Q: What does EAM (force field) give for AgAl3(101) surface (P4/nmm, #129) (11.3 Å slab)?
A: The surface energy is 1.08 J/m².

Q: What does BLYP give for La substituting for Y in Mg2YPd4Al (R-3m) (1 in 4)?
A: The density of states within about 0.4 eV of the Fermi level is 0.413 states/eV per atom.

Task: estimate the HSE06 hybrid DFT result for IrCuZnGa(100) surface (I-4m2, #119) (3.8 Å slab) (remark: doubtful: it includes the strain energy of another functional's geometry).
Answer: surface energy 1.28 J/m²

Q: What does r2SCAN meta-GGA give for CuAu2Sn4 (P-1, #2)?
A: The lattice constant a is 4.211 Å, the lattice constant b is 7.022 Å, the lattice constant c is 6.708 Å, the density is 9.818 g/cm³, the mean distance to the nearest neighbour is 2.698 Å and the mean distance from Cu to its 8 nearest neighbours is 2.705 Å.

Task: estimate the r2SCAN+rVV10 result for CoNiAl6(11-20) surface (R3m, #160) (6.9 Å slab).
Answer: density of states within about 0.2 eV of the Fermi level 0.504 states/eV per atom, spin polarisation near the Fermi level -30.92 % and largest spin moment on one atom 1.938 μB

Task: estimate the HSE12 result for a (110) film of SrSiAs2 (about 10 Å thick (on the ordered crystal's own axes)).
Answer: computed band gap 1.90 eV

Task: estimate the r2SCAN meta-GGA result for the (10-10) surface of Cs5CuSb2 (R-3m) (9.2 Å film).
Answer: surface energy 0.27 J/m²

Task: estimate the GW (G0W0 from HSE06) result for In3Ga2P2Sb3 (C2, #5).
Answer: computed widest gap near the Fermi level 0.886 eV and computed gap between filled and empty levels 0.886 eV

Q: What does r2SCAN+D4 give for chlorine on the sulfur site (Cl_S) in Cu2Al2STe3 (C2, #5) (on 1 of 4 sublattice sites) (remark: doubtful: the moment doesn't fit the electron count, so bands are partly filled on this k-mesh)?
A: The net spin moment of the cell is 0.780 μB and the largest spin moment on one atom is 0.112 μB.

Task: estimate the r2SCAN meta-GGA result for the neutral arsenic vacancy (V_As) (site 3 of 8) in In5Al3As8 (Cm, #8) (simulation box of 32 atoms).
Answer: computed gap between filled and empty levels 0.000 eV

Task: estimate the GGA-PBEsol result for Mg2HgZnSeS3 (Cm).
Answer: hole mass (harmonic mean over directions) 0.393 m_e, shear modulus (Hill average) 19.60 GPa, Young's modulus (Hill average) 53.04 GPa, highest zone-centre vibration of the computed cell 345.4 cm⁻¹, energy of mixing from Mg2HgZnSe4 and Mg2HgZnS4 in the I-42m structure 3.498 meV/atom and Poisson's ratio (Hill average) 0.353

Task: estimate the vdW-DF-cx result for CaNiSiGe2 (I4mm).
Answer: computed band gap 0.00 eV

Task: estimate the r2SCAN meta-GGA result for tin on the indium site (Sn_In) in TaNbIn (I4mm, #107) (on 1 of 9 sublattice sites).
Answer: density of states within about 0.4 eV of the Fermi level 0.693 states/eV per atom

Task: estimate the GGA-PBEsol result for neutral antisite niobium on the hafnium sublattice (Nb_Hf) (site 1 of 3) in Hf3Ta3NbC7 (P1, #1) (simulation box of 28 atoms) (remark: doubtful: it relaxed to a cell whose proportions differ from the given one's by over 8%).
Answer: density of states within about 0.4 eV of the Fermi level 0.289 states/eV per atom

Task: estimate the DFT-LDA result for tetragonal sodium thioantimonate (P-421c, #114) (remark: doubtful: it includes the strain energy of another functional's geometry).
Answer: formation energy -0.82 eV per atom

Task: estimate the r2SCAN+D3(BJ) result for Ga2Se5 (C2/m, #12).
Answer: hole mass (harmonic mean over directions) 0.730 m_e

Task: estimate the SevenNet-0 (machine-learned potential) result for MgHf2O5 (Cmcm).
Answer: elastic Debye temperature 404.1 K

Q: What does HSE06 hybrid DFT give for Ru4Pt3(110) surface (I4/mmm, #139) (3.8 Å slab)?
A: The work function is 5.30 eV.

Task: estimate the HSE06 hybrid DFT result for Cd4MgZn3S2Te6 (Cm).
Answer: computed band gap 1.28 eV

Task: estimate the GGA-PBEsol result for TiNbCAs(11-20) surface (P-3m1, #164) (6.5 Å slab).
Answer: work function 4.17 eV

Q: What does r2SCAN meta-GGA give for a neutral Si vacancy (6-fold site) in HfGe3Si2N8 (R3m) (28-atom cell, from the pure elements)?
A: The formation energy is 9.62 eV.

Q: What does GAM give for the (11-20) surface of LaScNi2Ga2 (P-3m1) (8.5 Å film)?
A: The work function is 3.47 eV.

Task: estimate the optB88-vdW result for YAl5N6 (P2/m, #10) (remark: doubtful: it includes the strain energy of another functional's geometry).
Answer: formation energy -1.43 eV per atom

Q: What does HSE06 hybrid DFT give for Ga4Al3P3Sb4 (R3m, #160)?
A: The formation energy is -0.32 eV per atom.